Formula & Symmetry & Theory & Isotropic aggregate V_S [km s⁻¹] & Elastic Debye temperature θ_D [K] \\
\hline
Li2GaAlGe2 & Ima2 & PET-OMat-S (machine-learned potential) & 3.507 & 437.4 \\
BaSc₂TiO₆ & Imm2 & PBEsol & 3.542 & 506.9 \\
Li₃As & Pm-3m & PBEsol & 2.651 & 354.9 \\
In₄SeS₃ & Pm & PBEsol & 1.914 & 220.1 \\